{"compound": "surface reaction CH₃N(C)CH₂(ads) + O(ads) → CH₃N(C)CH(ads) + OH(ads) on Ru(0001)", "method": "harmonic transition-state theory on r2SCAN+rVV10//rev-vdW-DF2", "remark": "the same calculation in rev-vdW-DF2 missed its lab check on barriers", "log10 of the forward rate constant in s⁻¹ (200 °C, per site at unit coverages)": -3.6, "log10 of the forward rate constant in s⁻¹ (300 °C, per site at unit coverages)": -0.7, "log10 of the forward rate constant in s⁻¹ (400 °C, per site at unit coverages)": 1.4, "log10 of the backward rate constant in s⁻¹ (300 °C, per site at unit coverages)": 4.3}
{"compound": "reaction Ni(cyclo[C(CHCH3)CHCHCHCH])* → Ni* + cyclo[C(CHCH3)CHCHCHCH]* on Ni-terminated δ-Ni2Si(100) (axes b < a < c)", "method": "harmonic transition-state theory on optB88-vdW//rev-vdW-DF2", "remark": "the same calculation in rev-vdW-DF2 missed its lab check on barriers", "log10 of the forward rate constant in s⁻¹ (200 °C)": 3.7, "log10 of the forward rate constant in s⁻¹ (300 °C)": 5.4, "log10 of the forward rate constant in s⁻¹ (400 °C)": 6.6, "log10 of the backward rate constant in s⁻¹ (300 °C, per site at unit coverages)": 9.4}
{"compound": "the reaction SiBr2I2* → SiBrI2* + Br* on Si-terminated TiSi(210) (axes b < c < a)", "method": "harmonic transition-state theory on RPBE//rev-vdW-DF2", "remark": "an adsorbate has partly split; an earlier saddle may be higher; it probably has a faster way to split; the saddle is mainly another motion than the bond's breaking", "log10 of the forward rate constant in s⁻¹ (200 °C)": 11.7, "log10 of the forward rate constant in s⁻¹ (300 °C)": 11.8, "log10 of the forward rate constant in s⁻¹ (400 °C)": 11.9}
{"compound": "reaction Ir(C2H4)2(acac)* + O* → Ir(C2H4)2* + CH3C(O)2CHC(CH3)O* on Ir(211)", "system": "acac: acetylacetonate", "method": "harmonic transition-state theory on optB88-vdW//rev-vdW-DF2", "remark": "the same calculation in rev-vdW-DF2 missed its lab check on barriers; only an estimate, as no saddle converged", "log10 of the forward rate constant in s⁻¹ (200 °C, per site at unit coverages)": -9.5, "log10 of the forward rate constant in s⁻¹ (300 °C, per site at unit coverages)": -5.5, "log10 of the forward rate constant in s⁻¹ (400 °C, per site at unit coverages)": -2.6, "log10 of the backward rate constant in s⁻¹ (300 °C, per site at unit coverages)": -13.8}
{"compound": "dissociation of adsorbed CH₃N(CH₃)CH₂CH into adsorbed N(CH₃)₂ and CH₂CH on the Si-terminated CoSi₂(111) surface", "method": "harmonic transition-state theory on RPBE//rev-vdW-DF2", "remark": "no saddle was found on the path", "log10 of the forward rate constant in s⁻¹ (200 °C)": 7.8, "log10 of the forward rate constant in s⁻¹ (300 °C)": 9.3, "log10 of the forward rate constant in s⁻¹ (400 °C)": 10.3, "log10 of the backward rate constant in s⁻¹ (300 °C, per site at unit coverages)": 8.8}
{"compound": "dissociation of adsorbed AlH₂(CH₃O) into adsorbed AlH₂ and CH₃O on the Al-terminated Al₃Ta(110) surface", "method": "harmonic transition-state theory on optB88-vdW//rev-vdW-DF2", "remark": "the same calculation in rev-vdW-DF2 missed its lab check on barriers", "log10 of the forward rate constant in s⁻¹ (200 °C)": 6.2, "log10 of the forward rate constant in s⁻¹ (300 °C)": 7.6, "log10 of the forward rate constant in s⁻¹ (400 °C)": 8.5, "log10 of the reaction probability per collision from the gas (300 °C)": 0.0}
{"compound": "the reaction CH3CNCH3* → CH3CNCH2* + H* on Al/Ir-terminated IrAl(110)", "method": "harmonic transition-state theory on r2SCAN+rVV10//rev-vdW-DF2", "remark": "the same calculation in rev-vdW-DF2 missed its lab check on barriers; a stray imaginary mode, so a lower structure may lie near", "log10 of the forward rate constant in s⁻¹ (200 °C)": 1.1, "log10 of the forward rate constant in s⁻¹ (300 °C)": 3.2, "log10 of the forward rate constant in s⁻¹ (400 °C)": 4.6, "log10 of the backward rate constant in s⁻¹ (300 °C, per site at unit coverages)": 6.3}
{"compound": "decomposition of CH₃Cl* to CH₃* and Cl* on the Sc/Si-terminated (010) surface of ScSi indexed with c < a < b", "method": "harmonic transition-state theory on RPBE//rev-vdW-DF2", "remark": "the program warned about an electronic state", "log10 of the forward rate constant in s⁻¹ (200 °C)": 10.3, "log10 of the forward rate constant in s⁻¹ (300 °C)": 10.7, "log10 of the forward rate constant in s⁻¹ (400 °C)": 10.9, "log10 of the backward rate constant in s⁻¹ (300 °C, per site at unit coverages)": -12.2}
{"compound": "reaction C2H6* → 2 CH3* on Al-terminated θ-CuAl2(001)", "method": "harmonic transition-state theory on optB88-vdW//rev-vdW-DF2", "remark": "the same calculation in rev-vdW-DF2 missed its lab check on barriers", "log10 of the forward rate constant in s⁻¹ (200 °C)": -16.2, "log10 of the forward rate constant in s⁻¹ (300 °C)": -11.2, "log10 of the forward rate constant in s⁻¹ (400 °C)": -7.8, "log10 of the backward rate constant in s⁻¹ (300 °C, per site at unit coverages)": -14.0, "log10 of the reaction probability per collision from the gas (300 °C)": -22.8}
{"compound": "dissociation of adsorbed CH₂CH into adsorbed CH₂C and an adsorbed H atom on Al-terminated γ-TiAl(110)", "method": "harmonic transition-state theory on rev-vdW-DF2", "remark": "this method missed its lab check on barriers", "log10 of the forward rate constant in s⁻¹ (200 °C)": 10.9, "log10 of the forward rate constant in s⁻¹ (300 °C)": 11.4, "log10 of the forward rate constant in s⁻¹ (400 °C)": 11.7, "log10 of the backward rate constant in s⁻¹ (300 °C, per site at unit coverages)": 6.1}
{"compound": "CH₃CH(C)NC(CH₃)N* dissociation into CH₃C(N)N* and CH₃CHC* on Co(0001)", "method": "harmonic transition-state theory on RPBE//rev-vdW-DF2", "log10 of the forward rate constant in s⁻¹ (200 °C)": 2.4, "log10 of the forward rate constant in s⁻¹ (300 °C)": 4.3, "log10 of the forward rate constant in s⁻¹ (400 °C)": 5.7, "log10 of the backward rate constant in s⁻¹ (300 °C, per site at unit coverages)": 3.7}
{"compound": "reaction SiH3SiH* → SiH3* + SiH* on Si/Ti-terminated C54-TiSi2(131) (axes a < b < c)", "method": "harmonic transition-state theory on optB88-vdW//rev-vdW-DF2", "remark": "the same calculation in rev-vdW-DF2 missed its lab check on barriers; an adsorbate has partly split", "log10 of the forward rate constant in s⁻¹ (200 °C)": 11.8, "log10 of the forward rate constant in s⁻¹ (300 °C)": 11.9, "log10 of the forward rate constant in s⁻¹ (400 °C)": 12.1}
{"compound": "dissociation of CH₃C(CH₂)CH₃* into CH₃C(CH)CH₃* and H* on Si-terminated hexagonal MoSi₂(101̄1)", "method": "harmonic transition-state theory on rev-vdW-DF2", "remark": "this method missed its lab check on barriers", "log10 of the forward rate constant in s⁻¹ (200 °C)": 6.8, "log10 of the forward rate constant in s⁻¹ (300 °C)": 7.8, "log10 of the forward rate constant in s⁻¹ (400 °C)": 8.6, "log10 of the backward rate constant in s⁻¹ (300 °C, per site at unit coverages)": 8.2, "log10 of the reaction probability per collision from the gas (300 °C)": 0.0}
{"compound": "reaction Si(CH3)3(N(C(CH3)(NCH(CH3)2))(CH(CH3)2))* → iPr-amd* + Si(CH3)3* on Cu(111)", "system": "iPr-amd: N,N'-diisopropylacetamidinate", "method": "harmonic transition-state theory on rev-vdW-DF2", "remark": "this method missed its lab check on barriers; the surface itself rearranges", "log10 of the forward rate constant in s⁻¹ (200 °C)": -5.7, "log10 of the forward rate constant in s⁻¹ (300 °C)": -2.9, "log10 of the forward rate constant in s⁻¹ (400 °C)": -0.9, "log10 of the backward rate constant in s⁻¹ (300 °C, per site at unit coverages)": -4.9, "log10 of the reaction probability per collision from the gas (300 °C)": -13.6}
{"compound": "the reaction Al(CH3CH(CH2)CH3)* → Al* + CH3CH(CH2)CH3* on Al-terminated RuAl(100)", "method": "harmonic transition-state theory on r2SCAN+rVV10//rev-vdW-DF2", "remark": "the same calculation in rev-vdW-DF2 missed its lab check on barriers", "log10 of the forward rate constant in s⁻¹ (200 °C)": 8.8, "log10 of the forward rate constant in s⁻¹ (300 °C)": 9.4, "log10 of the forward rate constant in s⁻¹ (400 °C)": 9.8, "log10 of the backward rate constant in s⁻¹ (300 °C, per site at unit coverages)": 8.5}
{"compound": "CH₃CH₂C(ads) → CH₃CHC(ads) + H(ads) on CoSi(100) with mixed Co/Si termination", "method": "harmonic transition-state theory on optB88-vdW//rev-vdW-DF2", "remark": "the same calculation in rev-vdW-DF2 missed its lab check on barriers", "log10 of the forward rate constant in s⁻¹ (200 °C)": 5.9, "log10 of the forward rate constant in s⁻¹ (300 °C)": 7.2, "log10 of the forward rate constant in s⁻¹ (400 °C)": 8.1, "log10 of the backward rate constant in s⁻¹ (300 °C, per site at unit coverages)": 9.2}
{"compound": "reaction Rh(cod)* → Rh(cyclo[CH2CH2CHCHCH2CHCHCH])* + H* on Rh(211)", "system": "cod: 1,5-cyclooctadiene", "method": "harmonic transition-state theory on RPBE//rev-vdW-DF2", "log10 of the forward rate constant in s⁻¹ (200 °C)": 6.5, "log10 of the forward rate constant in s⁻¹ (300 °C)": 7.5, "log10 of the forward rate constant in s⁻¹ (400 °C)": 8.2, "log10 of the backward rate constant in s⁻¹ (300 °C, per site at unit coverages)": 6.7}
{"compound": "elementary step SiCl₂I₂* + * → SiCl₂I* + I* on tetragonal WSi₂(112) with Si termination", "method": "harmonic transition-state theory on optB88-vdW//rev-vdW-DF2", "remark": "the same calculation in rev-vdW-DF2 missed its lab check on barriers; an adsorbate has partly split", "log10 of the forward rate constant in s⁻¹ (200 °C)": 11.0, "log10 of the forward rate constant in s⁻¹ (300 °C)": 11.1, "log10 of the forward rate constant in s⁻¹ (400 °C)": 11.2}
{"compound": "loss of one F atom from adsorbed MoOF₂ to the Mo(110) surface, leaving MoOF* and F*", "method": "harmonic transition-state theory on optB88-vdW//rev-vdW-DF2", "remark": "the same calculation in rev-vdW-DF2 missed its lab check on barriers", "log10 of the forward rate constant in s⁻¹ (200 °C)": 7.8, "log10 of the forward rate constant in s⁻¹ (300 °C)": 8.6, "log10 of the forward rate constant in s⁻¹ (400 °C)": 9.2, "log10 of the backward rate constant in s⁻¹ (300 °C, per site at unit coverages)": 5.7}
{"compound": "the reaction TiI4* → TiI3* + I* on Si/Ti-terminated Ti5Si3(0001)", "method": "harmonic transition-state theory on r2SCAN+rVV10//rev-vdW-DF2", "remark": "the same calculation in rev-vdW-DF2 missed its lab check on barriers; run without spin, with rev-vdW-DF2's change with spin added; the program warned about an electronic state; the barrier may be far too high, as the path may not begin at the reactant's lowest pose; it probably has a faster way to split", "log10 of the forward rate constant in s⁻¹ (200 °C)": 4.0, "log10 of the forward rate constant in s⁻¹ (300 °C)": 5.4, "log10 of the forward rate constant in s⁻¹ (400 °C)": 6.5, "log10 of the backward rate constant in s⁻¹ (300 °C, per site at unit coverages)": -15.0, "log10 of the reaction probability per collision from the gas (300 °C)": 0.0}
{"compound": "the reaction SiH3OCH3* → CH3O* + SiH3* on Si-terminated NbSi2(10-12)", "method": "harmonic transition-state theory on rev-vdW-DF2", "remark": "this method missed its lab check on barriers; the barrier may be too low, as DFT didn't follow the whole path", "log10 of the forward rate constant in s⁻¹ (200 °C)": 10.8, "log10 of the forward rate constant in s⁻¹ (300 °C)": 11.3, "log10 of the forward rate constant in s⁻¹ (400 °C)": 11.6, "log10 of the backward rate constant in s⁻¹ (300 °C, per site at unit coverages)": 6.4, "log10 of the reaction probability per collision from the gas (300 °C)": 0.0}
{"compound": "reaction Ni(CO)4* → Ni(CO)3* + CO* on Al/Ni-terminated NiAl(110) precovered with 4.3 CO per nm²", "system": "0.94 nm² surface supercell", "method": "harmonic transition-state theory on rev-vdW-DF2", "remark": "this method missed its lab check on clean surfaces' barriers; an adsorbed state may be short-lived; it may split as it lands; may be too fast, as any rise to the separated fragments isn't counted", "log10 of the forward rate constant in s⁻¹ (200 °C)": 11.6, "log10 of the forward rate constant in s⁻¹ (300 °C)": 11.9, "log10 of the forward rate constant in s⁻¹ (400 °C)": 12.0}
{"compound": "bimolecular surface step on Al/Co-terminated CoAl(110) that takes Co(tmeda)Cl₂* + Al(C₂H₅)₂* to Co(tmeda)Cl* + Al(C₂H₅)₂Cl*", "system": "tmeda: tetramethylethylenediamine", "method": "harmonic transition-state theory on RPBE//rev-vdW-DF2", "remark": "may include the slab's own magnetism; only an estimate, as no saddle converged", "log10 of the forward rate constant in s⁻¹ (200 °C, per site at unit coverages)": 2.5, "log10 of the forward rate constant in s⁻¹ (300 °C, per site at unit coverages)": 4.1, "log10 of the forward rate constant in s⁻¹ (400 °C, per site at unit coverages)": 5.3}
{"compound": "breakdown of SiH₂N(CH₃)₂ already adsorbed on Ni/Si-terminated NiSi(111) into N(CH₃)₂* and SiH₂*", "method": "harmonic transition-state theory on RPBE//rev-vdW-DF2", "log10 of the forward rate constant in s⁻¹ (200 °C)": 6.9, "log10 of the forward rate constant in s⁻¹ (300 °C)": 8.0, "log10 of the forward rate constant in s⁻¹ (400 °C)": 8.8, "log10 of the backward rate constant in s⁻¹ (300 °C, per site at unit coverages)": 4.6}
{"compound": "reaction Ti(CH3CH(CH3)O)2(NH3)* → Ti(CH3CH(CH3)O)2* + NH3* on N/Ti-terminated TiN(100)", "method": "harmonic transition-state theory on r2SCAN+rVV10//rev-vdW-DF2", "remark": "the same calculation in rev-vdW-DF2 missed its lab check on barriers", "log10 of the forward rate constant in s⁻¹ (200 °C)": 8.0, "log10 of the forward rate constant in s⁻¹ (300 °C)": 8.8, "log10 of the forward rate constant in s⁻¹ (400 °C)": 9.3, "log10 of the backward rate constant in s⁻¹ (300 °C, per site at unit coverages)": 8.5}
{"compound": "dissociation of adsorbed AlHCl₂ into AlHCl* and Cl* on Al-terminated Al₃Ti(110)", "method": "harmonic transition-state theory on RPBE//rev-vdW-DF2", "log10 of the forward rate constant in s⁻¹ (200 °C)": 9.8, "log10 of the forward rate constant in s⁻¹ (300 °C)": 10.3, "log10 of the forward rate constant in s⁻¹ (400 °C)": 10.7, "log10 of the backward rate constant in s⁻¹ (300 °C, per site at unit coverages)": 11.6, "log10 of the reaction probability per collision from the gas (300 °C)": 0.0}
{"compound": "the reaction SiCl3CH3* → SiCl2CH3* + Cl* on Si-terminated MnP-type RhSi(011) (axes b < a < c)", "method": "harmonic transition-state theory on optB88-vdW//rev-vdW-DF2", "remark": "the same calculation in rev-vdW-DF2 missed its lab check on barriers", "log10 of the forward rate constant in s⁻¹ (200 °C)": 1.0, "log10 of the forward rate constant in s⁻¹ (300 °C)": 3.1, "log10 of the forward rate constant in s⁻¹ (400 °C)": 4.5, "log10 of the backward rate constant in s⁻¹ (300 °C, per site at unit coverages)": -5.7, "log10 of the reaction probability per collision from the gas (300 °C)": -8.2}
{"compound": "the reaction N2* → 2 N* on Si-terminated TaSi2(10-12)", "method": "harmonic transition-state theory on r2SCAN+rVV10//rev-vdW-DF2", "remark": "the same calculation in rev-vdW-DF2 missed its lab check on barriers", "log10 of the forward rate constant in s⁻¹ (200 °C)": 0.5, "log10 of the forward rate constant in s⁻¹ (300 °C)": 2.4, "log10 of the forward rate constant in s⁻¹ (400 °C)": 3.8, "log10 of the reaction probability per collision from the gas (300 °C)": -9.8}
{"compound": "Mo(NH₃)F₃* rearrangement to Mo(NH₂)(HF)F₂* over Mo/N-terminated β-Mo₂N(001)", "method": "harmonic transition-state theory on rev-vdW-DF2", "remark": "this method missed its lab check on barriers", "log10 of the forward rate constant in s⁻¹ (200 °C)": 1.6, "log10 of the forward rate constant in s⁻¹ (300 °C)": 3.3, "log10 of the forward rate constant in s⁻¹ (400 °C)": 4.6, "log10 of the backward rate constant in s⁻¹ (300 °C)": 11.5}
{"compound": "the reaction SiCl3CH3* → CH3* + SiCl3* on Si-terminated ZrSi2(021) (axes c < a < b)", "method": "harmonic transition-state theory on rev-vdW-DF2", "remark": "this method missed its lab check on barriers", "log10 of the forward rate constant in s⁻¹ (200 °C)": -4.6, "log10 of the forward rate constant in s⁻¹ (300 °C)": -1.7, "log10 of the forward rate constant in s⁻¹ (400 °C)": 0.4, "log10 of the backward rate constant in s⁻¹ (300 °C, per site at unit coverages)": -11.0, "log10 of the reaction probability per collision from the gas (300 °C)": -14.6}
{"compound": "loss of one H atom from adsorbed SiHCl₃ to the W(110) surface, leaving SiCl₃* and H*", "method": "harmonic transition-state theory on rev-vdW-DF2", "remark": "this method missed its lab check on barriers; it probably has a faster way to split; the saddle is mainly another motion than the bond's breaking", "log10 of the forward rate constant in s⁻¹ (200 °C)": 10.8, "log10 of the forward rate constant in s⁻¹ (300 °C)": 11.0, "log10 of the forward rate constant in s⁻¹ (400 °C)": 11.2, "log10 of the backward rate constant in s⁻¹ (300 °C, per site at unit coverages)": -8.0, "log10 of the reaction probability per collision from the gas (300 °C)": -0.7}
{"compound": "AlHF(ads) → AlH(ads) + F(ads) on RhAl(110) with mixed Al/Rh termination", "method": "harmonic transition-state theory on RPBE//rev-vdW-DF2", "remark": "a bond is so stretched that an adsorbate may be little more than its pieces", "log10 of the forward rate constant in s⁻¹ (200 °C)": -2.9, "log10 of the forward rate constant in s⁻¹ (300 °C)": -0.2, "log10 of the forward rate constant in s⁻¹ (400 °C)": 1.7}